compound & space group & theory & result \\
\hline
Cl10 O1 Rb4 Ru2 & #139 & r²SCAN+rVV10 shifted to the HSE06 gap & n$_∞$ 2.26; optical dielectric constant 5.09; RI at 589 nm 3.17; long-wavelength birefringence 0.990; birefringence (λ = 589 nm) 3.270; direct absorption edge (α = 1 μm⁻¹) 1.88 eV \\
AgCoS$_2$ (silver cobalt sulfide) & #160 & DFT-r2SCAN & basal-plane hole effective mass 3.4 m₀; m$_h$* (∥ c) 1.3 m₀ \\
PdCu2 & C2/m & DFT-r2SCAN & interband ε$_2$ at 3 eV 10; interband ε$_2$ at 5 eV 5.8 \\
intermetallic Ta$_2$Nb$_5$Ni$_6$ & #166 & DFT-r2SCAN & computed electronic band gap 0.0 eV \\